First-principles data

amorphous SiO2 with 4.1 OH per nm², reaction O-H* + MoCl5 → O-MoCl4* + HCl at a full inhibitor layer of (3-aminopropyl)triethoxysilane (bound by APTES + H* → SiC7H18NO2* + C2H6O; 1.4 per nm²), less one molecule per cell,, 1.45 nm² cell; r²SCAN+rVV10 (remark: an unconfirmed saddle; one patch of a glass that a learned potential made; the slab has a lower form); reacting H-Cl distance at the transition state: 1.47 Å; reacting Mo-O distance at the transition state: 1.97 Å; reacting O-H distance at the transition state: 1.30 Å; reacting Mo-Cl distance at the transition state: 2.78 Å